RuIr3O8 (C2/m) (+3% shear strain between [001] and [100]) was studied in PET-MAD-S 1.6 (machine-learned potential), where its strain energy E_s equals 6.746 meV per atom and its tangential stress equals 6.796 GPa. kesterite-type CZTSe (+2% uniaxial strain along [110], other dimensions held) was studied in PET-OMAD-S (machine-learned potential), where its strain energy E_s equals 2.793 meV per atom and its uniaxial normal stress (compression negative) equals 1.950 GPa. Within PBE, Ta2W2Mo (I4mm) (+3% biaxial strain in the (001) plane) is found to have a strain energy E_s of 40.15 meV per atom and an average in-plane stress (tensile positive) of 12.28 GPa. CoPdNi2 (Pmm2) (+1.2% biaxial strain in the (010) plane) was studied in PET-OMat-S (machine-learned potential), where its strain energy E_s equals 3.215 meV per atom and its average in-plane stress (tensile positive) equals 3.501 GPa. Within PBEsol, WMoN2 (Imm2) (-0.5% uniaxial strain along [100]) is found to have a strain energy E_s of 0.436 meV per atom and a uniaxial normal stress (compression negative) of -2.696 GPa. Mg3PAs (Cmme) (-3% biaxial strain in the (100) plane) was studied in PET-OMAD-S+D3(BJ) (machine-learned potential), where its strain energy E_s equals 16.67 meV per atom and its average in-plane stress (tensile positive) equals -4.301 GPa. Be5Pd (F-43m) (-1% biaxial strain in the (110) plane) was studied in PET-OMat-S (machine-learned potential), where its strain energy E_s equals 2.035 meV per atom and its average in-plane stress (tensile positive) equals -3.716 GPa. titanium aluminide (TiAl) (P-6m2) (+2% biaxial strain in the (0001) plane, other dimensions held) was studied in PET-OMat-S (machine-learned potential), where its strain energy E_s equals 8.615 meV per atom and its average in-plane stress (tensile positive) equals 3.799 GPa. BaPbZr2O6 (Pmm2) (+3% biaxial strain in the (100) plane, other dimensions held) was studied in MACE-MPA-0 (machine-learned potential), where its strain energy E_s equals 23.00 meV per atom and its average in-plane stress (tensile positive) equals 7.046 GPa. KRbAu2 (Fm-3m) (-2.4% biaxial strain in the (001) plane, other dimensions held) was studied in PBE, where its strain energy E_s equals 4.212 meV per atom and its average in-plane stress (tensile positive) equals -0.784 GPa. Within LAK, Ge7Si5 (P3m1) (+3% biaxial strain in the (10-10) plane) is found to have a strain energy E_s of 22.73 meV per atom and an average in-plane stress (tensile positive) of 5.128 GPa. Within PBE, Nb3Sb (Pm-3n) (-1.6% uniaxial strain along [001]) is found to have a strain energy E_s of 4.372 meV per atom and a uniaxial normal stress (compression negative) of -4.631 GPa. Within r2SCAN, TaVN2 (P3m1) (-3% uniaxial strain along [0001]) (remark: doubtful) is found to have a strain energy E_s of 18.60 meV per atom. Within PET-OMat-S (machine-learned potential), Sr2HfTiO6 (I4/m) (+1.2% biaxial strain in the (001) plane) is found to have a strain energy E_s of 3.334 meV per atom and an average in-plane stress (tensile positive) of 3.360 GPa. WMoSe4 (P-6m2) (+1.5% biaxial strain in the (0001) plane) was studied in PET-OMat-S+D3(BJ) (machine-learned potential), where its strain energy E_s equals 5.945 meV per atom and its average in-plane stress (tensile positive) equals 3.133 GPa. rutile titanium dioxide (P42/mnm) (-1% uniaxial strain along [001]) was studied in Buckingham (force field), where its strain energy E_s equals 1.169 meV per atom and its uniaxial normal stress (compression negative) equals -3.706 GPa. Within PET-OMAD-S (machine-learned potential), Ta2Si (I4/mcm) (+1% biaxial strain in the (001) plane) is found to have a strain energy E_s of 2.874 meV per atom and an average in-plane stress (tensile positive) of 2.900 GPa. MgZr2O5 (Cmcm) (+1.5% biaxial strain in the (001) plane) was studied in MACE-MPA-0 (machine-learned potential), where its strain energy E_s equals 5.491 meV per atom and its average in-plane stress (tensile positive) equals 4.093 GPa. Mo4GaTe8 (F-43m) (+1% biaxial strain in the (001) plane) was studied in PET-OMat-S (machine-learned potential), where its strain energy E_s equals 1.874 meV per atom and its average in-plane stress (tensile positive) equals 1.074 GPa. Sc2TeSe (P3m1) (+1.6% biaxial strain in the (0001) plane) was studied in PBE+D3(BJ), where its strain energy E_s equals 3.256 meV per atom and its average in-plane stress (tensile positive) equals 1.414 GPa. Within GFN1-xTB (tight binding), a sheet of WMoS4 (+6% uniaxial strain in its plane, at right angles to a shortest lattice vector) is found to have a strain energy E_s of 27.75 meV per atom and a uniaxial membrane stress (negative in compression) of 4.604 N/m. Within GFN1-xTB (tight binding), Ga3Al3P4As2 (Pmm2) (+1% uniaxial strain along [010]) is found to have a strain energy E_s of 0.663 meV per atom and a uniaxial normal stress (compression negative) of 0.920 GPa. In5As4Sb (I-4m2) (+2.25% shear strain between [100] and [001]) was studied in MACE-MPA-0+D3(BJ) (machine-learned potential), where its strain energy E_s equals 1.368 meV per atom and its tangential stress equals 0.652 GPa. MnVNP (Cc) (+1.6% biaxial strain in the (001) plane, other dimensions held) was studied in MACE-MPA-0 (machine-learned potential), where its strain energy E_s equals 4.658 meV per atom and its average in-plane stress (tensile positive) equals 3.990 GPa.